Calculated properties

compound & symmetry & case & method & remark & result & experimental value \\
\hline
SnCdS₂ & R3m & +1.5% uniaxial strain along [1-100] & GW (G0W0@PBE) & - & theoretical band gap 1.19 eV & - \\
CuO (cupric oxide) & Cmcm & at 1 GPa & DFT (LDA) & - & density 6.593 g/cm³; mean distance to the nearest neighbour 1.822 Å; shortest distance from Cu to another atom 1.820 Å & CuO (monoclinic, C2/c) at ambient pressure: density 6.45 g/cm³ (293 K) \\
Sr₂SbNbO₆ & P4/mmm & - & SevenNet-l3i5 (machine-learned potential) & - & formation energy -2.32 eV/atom & - \\
AlGaIn₂As₄ & Cm & - & SevenNet-0 (machine-learned potential) & - & formation energy -0.31 eV/atom & - \\
TiZrPbCaO₆ & Amm2 & - & DFT (LDA) & doubtful & electron effective mass 0.86 m_e & - \\
51R-silicon carbide & - & +1.5% biaxial strain in the (0001) plane & DFT-PBEsol & - & hole mass (harmonic mean over directions) 0.519 m_e; energy relative to the unstrained cell 8.310 meV/atom; mean in-plane stress, positive in tension 8.403 GPa & unstrained SiC (6H, P63mc): hole mass 1 m_e \\
Nb₂TaP₃ & Cmmm & - & MACE-MPA-0 (machine-learned potential) & - & volume 15.9 Å³/atom & - \\
BaHgO2 & R-3m & +1.6% uniaxial strain along [1-100] & DFT (LDA) & - & energy relative to the unstrained cell 0.649 meV/atom; uniaxial stress, positive in tension 0.610 GPa & - \\
Cu2ZnGeSe4 & I-4 & - & PET-OMat-S+D3(BJ) (machine-learned potential) & without LO-TO splitting & highest zone-center phonon 256 cm-1 & - \\
AlB₂N₃ & Cmc2₁ & - & DFT-PBEsol & - & transverse speed of sound in a polycrystal 7.810 km/s; elastic Debye temperature 1331 K & - \\
Ga₂Cd₃Pt₃ & Pmm2 & -0.8% uniaxial strain along [001] & rev-vdW-DF2 & - & density of states within about 0.2 eV of the Fermi level 0.340 states/eV per atom & - \\
WMo5 & P2/m & -1.5% uniaxial strain along [100] & DFT-PBEsol & - & lattice constant a 2.676 Å; lattice constant b 4.460 Å; lattice constant c 7.710 Å; density 11.97 g/cm³; mean distance to the nearest neighbour 2.676 Å; shortest distance from Mo to its first shell of neighbours 2.676 Å & - \\
PbBrI & P3m1 & - & DFT (LDA) & without LO-TO splitting & highest zone-center phonon 123 cm-1 & - \\
NbTa₂N₃ & Pmc2₁ & +1.5% biaxial strain in the (100) plane & PET-OMat-S (machine-learned potential) & - & energy relative to the unstrained cell 9.890 meV/atom; mean in-plane stress, positive in tension 8.931 GPa & - \\
TiZr₂N₃ & C2/m & - & DFT-PBEsol & - & density of states within about 0.4 eV of the Fermi level 0.357 states/eV per atom & - \\
MnBaGe & P4/nmm & -1.6% biaxial strain in the (001) plane & vdW-DF-cx & - & magnetic moment 0.00 μB/atom & - \\
Zn2SiO4 & I-42d & +3.6% uniaxial strain along [001], other dimensions held & rigid-ion Morse (force field) & - & energy relative to the unstrained cell 9.082 meV/atom; uniaxial stress, positive in tension 6.989 GPa & - \\
MnFe2 & C2/m & +2.4% uniaxial strain along [001] & DFT-PBEsol & - & density of states within about 0.4 eV of the Fermi level 1.128 states/eV per atom; largest spin moment on one atom 1.499 μB; energy relative to the unstrained cell 5.997 meV/atom; uniaxial stress, positive in tension 7.529 GPa & - \\
Ni₃PtGeSi₃ & Pm & +2% uniaxial strain along [100] & DFT-PBEsol & - & lattice constant a 5.337 Å; lattice constant b 3.408 Å; lattice constant c 5.714 Å; density 8.435 g/cm³; mean distance to the nearest neighbour 2.322 Å; shortest distance from Ni to its first shell of neighbours 2.242 Å & - \\
BiZnHgI & P3m1 & - & PET-MAD-S 1.6+D3(BJ) (machine-learned potential) & - & volume 34.9 Å³/atom & - \\
TiZrBa₂O₆ & Amm2 & -0.5% uniaxial strain along [100] & DFT-PBE & - & lattice constant a 8.127 Å; lattice constant b 5.942 Å; lattice constant c 5.989 Å; density 5.853 g/cm³; mean distance to the nearest neighbour 2.141 Å; shortest distance from Ti to its first shell of neighbours 1.841 Å & - \\
ZnGeAs2 & P-4m2 & - & SevenNet-l3i5 (machine-learned potential) & - & formation energy -0.16 eV/atom & ZnGeAs2 (I-42d): formation enthalpy -73.2 kJ/mol \\
LiAlS₂ (lithium aluminum disulfide) & R3m & - & LAK & - & theoretical smallest direct gap 2.434 eV & - \\
MnNi₄C₂P & I4/mcm & - & DFT-PBE & - & magnetic moment 0.35 μB/atom & - \\